[r2SCAN] AgCuF6 (space group R-3), gold at the copper position (Au(Cu)), 1 of 4 replaced (remark: doubtful: two programs disagree under PBEsol): calculated energy gap between occupied and unoccupied states = 0.000 eV
[r2SCAN] Hf3CSb (space group Cmcm), (100) surface, 5.2 Å film: surface energy σ = 2.2 J/m²
[HSE06] Ag2ClBr (space group Fmm2), (010) surface, 11.8 Å film: ionization energy = 7.0 eV
[PBEsol] B2 TiCo (space group Pm-3m), lead at the cobalt position (Pb(Co)), 1 of 16 replaced: density of states N(E) averaged over approximately EF ± 0.4 eV = 1.152 states/eV per atom, spin polarisation near the Fermi level = 7.26 %, total magnetization of the cell = 10.4 μ_B, maximum site-projected spin moment = 0.933 μ_B
[optPBE-vdW] MnAl4, slab cut parallel to the (110) plane, approximately 9 Å thick, {210} in cubic notation, with gallium replacing the outermost aluminum: density of states N(E) averaged over approximately EF ± 0.2 eV = 0.528 states/eV per atom, spin polarisation near the Fermi level = 3.25 %, maximum site-projected spin moment = 1.825 μ_B
[PBEsol] Sr4Ag (space group R-3m): cell length a = 8.721 angstrom, length of lattice vector c = 10.67 angstrom
[vdW-DF2] Mn4Co2SiGe (space group P-4m2): magnetic moment per atom = 0.8 μ_B/atom
[LDA] Hf2PtSe3Te3, S substituting for Se (site 2 of 3) in a sheet, 1 in 9 (remark: doubtful: it includes the strain energy of another functional's geometry): substitution energy = -0.6 eV
[HSE12] MgY2O4 (space group Imma), zirconium at the yttrium position (Zr(Y)) (6-fold site), 1 of 8 replaced (remark: doubtful): total magnetization of the cell = 0.250 μ_B, maximum site-projected spin moment = 0.107 μ_B
[PBEsol] TlMnSbI6 (space group P312): hole conductivity effective mass (directional harmonic mean) = 0.824 m0, polycrystalline shear modulus in the Voigt-Reuss-Hill approximation = 5.81 GPa, aggregate Young's modulus Y (VRH) = 15.51 GPa, elastic stiffness c11 = 29.83 GPa, elastic stiffness c12 = 16.39 GPa, elastic stiffness c13 = 11.65 GPa
[PBEsol+DMFT] Tl2MnCl2Br4 (space group I4/mmm), neutral antisite chlorine on the manganese sublattice (Cl(Mn)), 36-atom simulation cell: maximum long-time d-shell magnetic moment in the paramagnetic phase = 3.400 μ_B, largest instantaneous d-shell magnetic moment = 3.602 μ_B
[HSE06] CaLaRh4In2 (space group P-6m2), (11-20) facet, slab thickness = 6.8 Å: density of states N(E) averaged over approximately EF ± 0.2 eV = 0.647 states/eV per atom
[PBEsol] HfSe (space group I41md), (100) facet, slab thickness = 10.6 Å (remark: doubtful: the gap is so narrow that the bands may be crossed or inverted): calculated minimum direct band gap = 0.142 eV
[PET-OMat-S (machine-learned potential)] Co8Fe4Si3Ge (space group P4/mmm) (remark: doubtful: it relaxed to a cell whose proportions differ from the given one's by over 8%): polycrystalline transverse sound velocity = 2.930 km/s, ΘD (elastic) = 437.7 K
[r2SCAN] ZnLaSn (space group I4/mmm): D_calc = 6.754 g cm⁻³, mean distance to the closest neighbouring atom = 3.062 angstrom, mean separation ⟨d⟩ between zinc and its 12 closest neighbors = 3.166 angstrom
[rVV10] Pd2GeO6 (space group C2/m), sheet, 2 layers: conduction band minimum below the vacuum level = 6.7 eV
[PBEsol] SrMgAu5 (space group I-4m2), cadmium at the magnesium position (Cd(Mg)), 1 of 4 replaced: substitution energy = 0.8 eV
[PBEsol] CaHgBr2 (space group R-3m), (11-20) facet, slab thickness = 10.4 Å: surface energy σ = 0.2 J/m²
[r2SCAN] Ag15In4Sn (space group P4/mmm): cell length a = 4.237 angstrom, length of lattice vector c = 20.55 angstrom
[MS1] Hf3TiSe6Te2 (space group P2/m): density of states N(E) averaged over approximately EF ± 0.4 eV = 0.243 states/eV per atom
[r2SCAN] ScHf3C2S2 (space group P3m1), (11-20) facet, slab thickness = 5.0 Å: surface energy σ = 2.4 J/m²
[HSE06] Rh2AgSn4 (space group R-3m), (10-11) facet, slab thickness = 3.6 Å: density of states N(E) averaged over approximately EF ± 0.2 eV = 0.503 states/eV per atom
[optPBE-vdW] TiTa2Te4 (space group C2/m), (110) facet, slab thickness = 6.9 Å: magnetic moment per atom = 0.2 μ_B/atom
[PBEsol] UTcC2 (space group Pnma), (001) facet, slab thickness = 16.4 Å: vacuum work function = 4.7 eV
[r2SCAN+D3(BJ)] AuInSb (space group F-43m): density of states N(E) averaged over approximately EF ± 0.4 eV = 0.488 states/eV per atom
[AM05] LaPd5Ag2 (space group I4/mmm), (100) surface, 8.3 Å film (remark: doubtful: it includes the strain energy of another functional's geometry): surface energy σ = 1.4 J/m²
[PET-MAD-S 1.6 (machine-learned potential)] Cu2ZnSiSe3Te (space group Cm): volume = 22 Å^3/atom
[r2SCAN+D3(BJ)-ATM] ZrTaN3 (space group Pnma), ruthenium at the tantalum position (Ru(Ta)), 1 of 8 replaced: total magnetization of the cell = 0.956 μ_B, maximum site-projected spin moment = 0.429 μ_B
[SevenNet-l3i5 (machine-learned potential)] IrCo3Ag3Cu (space group P-4m2), neutral antisite copper on the iridium sublattice (Cu(Ir)), 32-atom simulation cell, with respect to the elemental phases: energy of formation = -1.1 eV
[LDA] YIrZn (space group P31m), neutral antisite yttrium on the iridium sublattice (Y(Ir)) (next to 3 Y and 6 Zn), 27-atom simulation cell: density of states N(E) averaged over approximately EF ± 0.4 eV = 0.596 states/eV per atom
[HSE06] BeHg3S4 (space group I-42m), cadmium at the mercury position (Cd(Hg)) (site 1 of 2), 1 of 24 replaced: calculated largest energy gap near the Fermi level = 1.491 eV, calculated energy gap between occupied and unoccupied states = 1.491 eV
[rigid-ion Morse (force field)] MgZnSi2O6 (space group C2/c), (001) facet, slab thickness = 9.9 Å: surface energy σ = 1.6 J/m²